Simulation summary

abstraction reaction TiI4 + H → TiI3 + HI in the gas phase
functional: ωB97M-V//ωB97X-D3(BJ)
remark: this method missed its lab check on transition metals' reaction enthalpies
heat of reaction ΔH at 298 K: -101.5 kJ/mol
Gibbs free energy of reaction at 100 °C and 1 bar: -125.8 kJ/mol
Gibbs free energy of reaction at 200 °C and 1 bar: -132.6 kJ/mol
Gibbs free energy of reaction at 300 °C and 1 bar: -139.1 kJ/mol
Gibbs free energy of reaction at 400 °C and 1 bar: -145.6 kJ/mol

gas-phase reaction SeH(OEt) → SeH2 + MeCHO
functional: ωB97M-V//PBE0-D3(BJ)
remark: not checked against measurements
heat of reaction at 298 K (ΔH, negative if exothermic): -41.4 kJ/mol
Gibbs free energy change of the reaction at 298 K and 1 bar: -87 kJ/mol
Gibbs free energy change of the reaction at 500 K and 1 bar: -118 kJ/mol
Gibbs free energy change of the reaction at 700 K and 1 bar: -149 kJ/mol

gas-phase protolysis Rh(C2H4)2(acac) + HCl → Rh(C2H4)2Cl + Hacac, Hacac: acetylacetone (enol), acac: acetylacetonate
functional: PBE0-D3(BJ)//ωB97X-D3(BJ)
remark: the same calculation in ωB97M-V missed its lab check on transition metals' reaction enthalpies
heat of reaction ΔH at 298 K: 44.0 kJ/mol

gas-phase reaction CH2NH → CH2N + H
functional: r2SCAN+rVV10//PBE0-D3(BJ)
ΔH_rxn at 298 K: 346.9 kJ/mol

gas-phase reaction Fe(iPr-amd)2 + HF → FeF(iPr-amd) + HiPr-amd, iPr-amd: N,N'-diisopropylacetamidinato
functional: ωB97M(2)//PBE0-D3(BJ)
remark: not checked against measurements
heat of reaction at 298 K (ΔH, negative if exothermic): 2.4 kJ/mol

gas-phase reaction Si(iBu)(NMe2)3 → SiH(NMe2)3 + Me2C=CH2
functional: r2SCAN-D4//PBE0-D3(BJ)
remark: not checked against measurements
heat of reaction at 298 K (ΔH, negative if exothermic): 105.9 kJ/mol

the gas-phase reaction ZrH4 + H2O → ZrH3(OH) + H2
functional: PBE0-D3(BJ)
remark: not checked against measurements
heat of reaction at 298 K (ΔH, negative if exothermic): -196.2 kJ/mol
ΔS_rxn at 298 K and 1 bar: -9 J/(mol K)

gas-phase reaction SiH3(NC4H8) → SiH2 + pyrrolidine, NC4H8: pyrrolidino
functional: ωB97M(2)//PBE0-D3(BJ)
remark: not checked against measurements
heat of reaction at 298 K (ΔH, negative if exothermic): 279.7 kJ/mol

gas-phase reaction AlHMe2 → AlMe + CH4
functional: r2SCAN-D4//PBE0-D3(BJ)
remark: not checked against measurements
heat of reaction at 298 K (ΔH, negative if exothermic): 119.2 kJ/mol

gas-phase reaction Hf(iPr)(OMe)3 → HfH(OMe)3 + propene
functional: ωB97M(2)//PBE0-D3(BJ)
remark: not checked against measurements
heat of reaction at 298 K (ΔH, negative if exothermic): 101.5 kJ/mol

gas-phase reaction Al(CH3CH(CH2)CH3)2(acac) → Al(CH3CH(CH2)CH3)2 + acac, acac: acetylacetonate
functional: ωB97M-V//PBE0-D3(BJ)
remark: not checked against measurements
ΔH_rxn at 298 K: 586.8 kJ/mol

gas-phase reaction SiHF3 → SiF3 + H
functional: rev-vdW-DF2//PBE0-D3(BJ)
remark: not checked against measurements
ΔH_rxn at 298 K: 402.6 kJ/mol